First-principles data

RaLaCl4 (C2/c)
functional: r2SCAN+rVV10
CIE 1976 lightness: 48
CIELAB a* (+ red, − green): 4
CIELAB yellow-blue coordinate b*: 12
metric chroma C*_ab: 13

SrLa4Te5 (I4/mmm)
functional: r2SCAN+rVV10
CIE 1976 lightness: 45
CIELAB a* (+ red, − green): 18
CIELAB yellow-blue coordinate b*: 1
metric chroma C*_ab: 18

HfZn2 (P63/mmc)
functional: r2SCAN
CIE 1976 lightness: 73
CIELAB a* (+ red, − green): 2
CIELAB yellow-blue coordinate b*: 3
metric chroma C*_ab: 4

MnNiAl2 (P4/mmm)
functional: r2SCAN
CIE 1976 lightness: 72
CIELAB a* (+ red, − green): 2
CIELAB yellow-blue coordinate b*: -1
metric chroma C*_ab: 2

Y3Pd3Ga8 (C2/m)
functional: r2SCAN
CIE 1976 lightness: 81
CIELAB a* (+ red, − green): 0.00
CIELAB yellow-blue coordinate b*: 4
metric chroma C*_ab: 4

thulium antimonide (Fm-3m)
functional: r2SCAN+rVV10
CIE 1976 lightness: 69
CIELAB a* (+ red, − green): 1
CIELAB yellow-blue coordinate b*: 1
metric chroma C*_ab: 1

Ni3Pd3Ge2Si (P-62m)
functional: r2SCAN
CIE 1976 lightness: 77
CIELAB a* (+ red, − green): 0.00
CIELAB yellow-blue coordinate b*: 1
metric chroma C*_ab: 1

La3AuIn2 (P4/mmm)
functional: r2SCAN
CIE 1976 lightness: 82
CIELAB a* (+ red, − green): 0.00
CIELAB yellow-blue coordinate b*: 5
metric chroma C*_ab: 5

Hf4PdGa3 (Pmm2)
functional: r2SCAN
CIE 1976 lightness: 74
CIELAB a* (+ red, − green): 3
CIELAB yellow-blue coordinate b*: 7
metric chroma C*_ab: 8

NaPuBe2H8 (P-3)
functional: r2SCAN
CIE 1976 lightness: 39
CIELAB a* (+ red, − green): 1
CIELAB yellow-blue coordinate b*: -2
metric chroma C*_ab: 2

Pd2ZnIn4 (R-3m)
functional: r2SCAN
CIE 1976 lightness: 88
CIELAB a* (+ red, − green): 3
CIELAB yellow-blue coordinate b*: -1
metric chroma C*_ab: 3

LaPtSi (P-6m2)
functional: r2SCAN
CIE 1976 lightness: 77
CIELAB a* (+ red, − green): 4
CIELAB yellow-blue coordinate b*: 19
metric chroma C*_ab: 19

LaMgAu2Zn (I-4m2)
functional: r2SCAN
CIE 1976 lightness: 83
CIELAB a* (+ red, − green): -3
CIELAB yellow-blue coordinate b*: 11
metric chroma C*_ab: 11

MgCuAu2 (Fm-3m)
functional: r2SCAN
CIE 1976 lightness: 87
CIELAB a* (+ red, − green): 7
CIELAB yellow-blue coordinate b*: 2
metric chroma C*_ab: 7

Sc3Ir2Cu (P4/mmm)
functional: r2SCAN
CIE 1976 lightness: 75
CIELAB a* (+ red, − green): 5
CIELAB yellow-blue coordinate b*: 16
metric chroma C*_ab: 16

BaAu4In2 (I4/mcm)
functional: r2SCAN
CIE 1976 lightness: 81
CIELAB a* (+ red, − green): 1
CIELAB yellow-blue coordinate b*: -1
metric chroma C*_ab: 2

Yb2Au (Pnma)
functional: r2SCAN
CIE 1976 lightness: 82
CIELAB a* (+ red, − green): -1
CIELAB yellow-blue coordinate b*: -2
metric chroma C*_ab: 2

Sr2Au4Zn3Sn (P-4m2)
functional: r2SCAN
CIE 1976 lightness: 88
CIELAB a* (+ red, − green): -1
CIELAB yellow-blue coordinate b*: -1
metric chroma C*_ab: 1

B2 TiRh (Pm-3m)
functional: r2SCAN
CIE 1976 lightness: 70
CIELAB a* (+ red, − green): -2
CIELAB yellow-blue coordinate b*: -5
metric chroma C*_ab: 5

Sr2IrPtSn4 (Amm2)
functional: r2SCAN
CIE 1976 lightness: 72
CIELAB a* (+ red, − green): 0.00
CIELAB yellow-blue coordinate b*: 1
metric chroma C*_ab: 1

BaMg4In8 (I4/mmm)
functional: r2SCAN
CIE 1976 lightness: 89
CIELAB a* (+ red, − green): 0.00
CIELAB yellow-blue coordinate b*: -2
metric chroma C*_ab: 2

Cu15Zn (P4/mmm)
functional: r2SCAN
CIE 1976 lightness: 86
CIELAB a* (+ red, − green): 2
CIELAB yellow-blue coordinate b*: 9
metric chroma C*_ab: 9

Nb14MoZn (P4/mmm)
functional: r2SCAN
CIE 1976 lightness: 84
CIELAB a* (+ red, − green): 3
CIELAB yellow-blue coordinate b*: 7
metric chroma C*_ab: 7

Ba2Sn2Ge (C2/m)
functional: r2SCAN
CIE 1976 lightness: 74
CIELAB a* (+ red, − green): 1
CIELAB yellow-blue coordinate b*: -3
metric chroma C*_ab: 3

CaLa2Ni4In2 (C2/m)
functional: r2SCAN
CIE 1976 lightness: 78
CIELAB a* (+ red, − green): -1
CIELAB yellow-blue coordinate b*: 1
metric chroma C*_ab: 2

CaMg2Pd9 (P4/mmm)
functional: r2SCAN
CIE 1976 lightness: 79
CIELAB a* (+ red, − green): 0.00
CIELAB yellow-blue coordinate b*: 0.00
metric chroma C*_ab: 0.00

BaPd2Zn2 (I4/mmm)
functional: r2SCAN
CIE 1976 lightness: 81
CIELAB a* (+ red, − green): -3
CIELAB yellow-blue coordinate b*: 12
metric chroma C*_ab: 13

Sc2CuAl (P4/mmm)
functional: r2SCAN
CIE 1976 lightness: 78
CIELAB a* (+ red, − green): 1
CIELAB yellow-blue coordinate b*: 3
metric chroma C*_ab: 3

V5Ru2Rh (I4/mmm)
functional: r2SCAN
CIE 1976 lightness: 83
CIELAB a* (+ red, − green): 1
CIELAB yellow-blue coordinate b*: 1
metric chroma C*_ab: 1

Mg4AuIn3 (P4/mmm)
functional: r2SCAN
CIE 1976 lightness: 94
CIELAB a* (+ red, − green): -2
CIELAB yellow-blue coordinate b*: 5
metric chroma C*_ab: 6

Y2GaSi2 (P4/mbm)
functional: r2SCAN
CIE 1976 lightness: 79
CIELAB a* (+ red, − green): -4
CIELAB yellow-blue coordinate b*: 2
metric chroma C*_ab: 4

SrRh2IrGa4 (R-3m)
functional: r2SCAN
CIE 1976 lightness: 77
CIELAB a* (+ red, − green): -5
CIELAB yellow-blue coordinate b*: 10
metric chroma C*_ab: 11